{"formula": "In2PSb", "sg": "Amm2", "case": "(110) surface, 6.4 Å film", "xc": "DFT-PBEsol", "work function [eV]": 4.30}
{"formula": "monoclinic CdTl₃Sb", "sg": "No. 11", "xc": "DFT-r2SCAN", "mean density of states in a window of roughly ±0.4 eV centred on EF [states/eV per atom]": 0.422}
{"formula": "monoclinic AgAs₂", "sg": "No. 14", "case": "(100) facet, slab thickness = 11.7 Å", "xc": "DFT-r2SCAN", "remark": "doubtful: it includes the strain energy of another functional's geometry", "surface energy [J m-2]": 0.29}
{"formula": "RhCo2Ni2Al5", "sg": "P4/mmm", "case": "(110) surface, 8.1 Å film", "xc": "mBEEF", "remark": "doubtful: it includes the strain energy of another functional's geometry", "surface energy [J m-2]": 2.05}
{"formula": "rhombohedral Al₅As₃Sb₂", "sg": "No. 160", "case": "(112̄0) facet, slab thickness = 6.2 Å", "xc": "DFT-PBEsol", "ionization potential (IP) [eV]": 5.15}
{"formula": "trigonal AlGa₂Pd₂", "sg": "No. 164", "case": "(112̄0) facet, slab thickness = 8.4 Å", "xc": "PET-OMat-S (machine-learned potential)", "surface energy [J m-2]": 1.01}
{"formula": "MgYPt4Al2", "case": "(11-20) film, about 9 Å thick (on the ordered crystal's own axes), with Zn for the outermost Mg", "xc": "DFT-HSE06", "calculated bandgap energy [eV]": 0.00}
{"formula": "rhombohedral GeSb₂Se₂Te₂", "sg": "No. 166", "case": "(101̄1) facet, slab thickness = 10.6 Å", "xc": "DFT-PBEsol", "ionization potential (IP) [eV]": 4.51}
{"formula": "β-strontium cyanamide", "case": "(112̄0) facet, slab thickness = 3.9 Å", "xc": "DFT-PBEsol", "calculated bandgap energy [eV]": 3.12}
{"formula": "rhombohedral YLi₂O₆I", "sg": "No. 148", "case": "(112̄0) facet, slab thickness = 5.1 Å", "xc": "HISS", "remark": "doubtful: it includes the strain energy of another functional's geometry", "surface energy [J m-2]": 1.43}
{"formula": "orthorhombic Zr₂CaTeO₈", "sg": "No. 65", "case": "phosphorus substitutional on oxygen (next to 1 Ca, 1 O and 2 Zr), with 6.25% phosphorus", "xc": "DFT-r2SCAN", "net spin magnetization integrated over the cell [μ_B]": 1}
{"formula": "Mn5Si3-type pentatitanium trisilicide", "case": "cobalt substitutional on titanium (15-fold site), substitution level 1/20", "xc": "DFT-PBEsol", "energy of substitution [eV]": 1.53}
{"formula": "orthorhombic HgCd₂S₂Se", "sg": "No. 36", "case": "(100) facet, slab thickness = 6.3 Å", "xc": "SevenNet-l3i5 (machine-learned potential)", "surface energy [J m-2]": 0.30}
{"formula": "monoclinic SnSi₄C₅", "sg": "No. 8", "case": "boron substitutional on carbon (site 2 of 5), substitution level 1/15", "xc": "PET-MAD-S 1.6 (machine-learned potential)", "energy of substitution [eV]": 1.42}
{"formula": "Ca4Pd3AuAl4Ge4", "sg": "R3m", "xc": "DFT-r2SCAN", "remark": "doubtful", "formation energy referenced to the R3m phases of CaPdAlGe and CaAuAlGe [meV per atom]": -7.253}
{"formula": "monoclinic LaEuI₄", "sg": "No. 15", "case": "titanium substitutional on europium, substitution level 1/4", "xc": "DFT-r2SCAN", "remark": "doubtful", "mean density of states in a window of roughly ±0.4 eV centred on EF [states/eV per atom]": 0.220}